HSE06 + SOC run on ZrSnO4 (Cmmm, orthorhombic), electrons finished: Seebeck coefficient at 900 K and a carrier concentration of 1e+18 cm⁻³ = -520 μV K⁻¹, Seebeck coefficient at 900 K and a carrier concentration of 1e+19 cm⁻³ = -324 μV K⁻¹, Seebeck coefficient at 900 K and a carrier concentration of 1e+20 cm⁻³ = -146 μV K⁻¹
r2SCAN run on CrRh2Te4 (C2/m) finished: total magnetic moment per atom = 0.00 Bohr magnetons per atom
r2SCAN and HSE06 run on Ag3Zr2F14 (P-1) finished: εs = 8.5
r2SCAN run on Li2CdSiS4 (Pmn21), at 300 K finished: percentage ratio of third-order to harmonic forces under classical thermal sampling = 20, 100 × τ_4ph⁻¹/τ_total⁻¹ for heat-carrying modes = 10, coherences' conductivity κC as a percentage of total lattice thermal conductivity = 2
r2SCAN+rVV10 run on MgZn4Te5 (P3m1, trigonal) finished: dNN(Zn–Te) = 2.63 Å, dNN(Mg–Te) = 2.72 Å
r2SCAN run on Ga2O(PO4) (P-1, triclinic), absolute temperature 300 K finished: median phonon MFP for thermal transport = 8.8 nm, median vg (heat carriers) = 3.3 km s⁻¹, median lifetime of heat-carrying phonons = 2.3 ps
r2SCAN + SOC run on BiMgO3 (P21/c, monoclinic), holes finished: highest power factor normalised by the relaxation time at 300 K = 14 ×10¹⁰ W/(m K² s), highest power factor normalised by the relaxation time at 600 K = 23 ×10¹⁰ W/(m K² s), highest power factor normalised by the relaxation time at 900 K = 26 ×10¹⁰ W/(m K² s)
r2SCAN and r2SCAN+rVV10 run on BiCu2AlSe4 (I-42m, tetragonal) finished: εs = 13.7
r2SCAN run on Ta4AlC3 (P63/mmc), at 300 K finished: median heat-carrier speed in the least thermally conductive direction = 1.3 km s⁻¹, median phonon lifetime (heat-carrying modes, minimum-κ direction) = 60 ps
r2SCAN run on alpha-LiNH2 finished: mean force-constant self-term for Li = 74 N/m, mean force-constant self-term for N = 528 N/m, mean force-constant self-term for H = 253 N/m
r2SCAN+rVV10 run on PH4Br (P4/nmm, tetragonal) finished: phonon free energy at 50 K = 170 meV per atom, phonon free energy at 100 K = 168 meV per atom, phonon free energy at 200 K = 157 meV per atom, phonon free energy at 298 K = 141 meV per atom, phonon free energy at 600 K = 69 meV per atom, phonon free energy at 1000 K = -68 meV per atom
HSE06 + SOC run on K2CuVS4 (Fddd), electrons finished: Seebeck coefficient at 900 K and a carrier concentration of 1e+18 cm⁻³ = -783 μV K⁻¹, Seebeck coefficient at 900 K and a carrier concentration of 1e+19 cm⁻³ = -584 μV K⁻¹, Seebeck coefficient at 900 K and a carrier concentration of 1e+20 cm⁻³ = -386 μV K⁻¹, Seebeck coefficient at 900 K and a carrier concentration of 1e+21 cm⁻³ = -190 μV K⁻¹
r2SCAN run on Ba2In2O5 (Pmm2) (remark: signs depend on the cell's orientation) finished: nonlinear optical coefficient d31 = -5.06 pm/V, nonlinear optical coefficient d32 = -3.03 pm/V, nonlinear optical coefficient d33 = 0.09 pm/V
r2SCAN run on CoAl3 (Pnma, orthorhombic) finished: percentage change in lattice constant a for a volume change of 1% = 0.18, axial strain εb (%) at a volume strain of 1% = 0.23, percent c-axis strain at 1% volumetric strain = 0.59
r2SCAN+U run on CuCoF4 (Cmmm, orthorhombic) finished: total magnetic moment per atom = 0.33 Bohr magnetons per atom
HSE06 + SOC run on BaSr2AsN (P4/mmm, tetragonal), electrons finished: Seebeck coefficient at 300 K and a carrier concentration of 1e+18 cm⁻³ = -305 μV K⁻¹, Seebeck coefficient at 300 K and a carrier concentration of 1e+19 cm⁻³ = -142 μV K⁻¹, Seebeck coefficient at 300 K and a carrier concentration of 1e+20 cm⁻³ = -60 μV K⁻¹